La2Co2Ge [R-3m]
functional: r2SCAN
cell volume per atom: 24 Å3/atom

Cd3Be2Se5 [Imm2]
functional: r2SCAN
hole effective mass m_h* harmonically averaged over directions: 0.352 m_0

NbWMo₂Se₈ [Imm2]
functional: rev-vdW-DF2
formation energy: -0.7 eV/atom

Cr₈Ni [I4/mmm]
functional: PBEsol
remark: without LO-TO splitting
top zone-centre optical mode: 344 cm⁻¹